Simulation summary

crystal; symmetry; method; remark; ΔE vs. Pmc21 order [meV atom⁻¹]
TiNbCo2Cu; P42/mnm; r2SCAN+rVV10; doubtful: it includes the strain energy of another functional's geometry; -0.480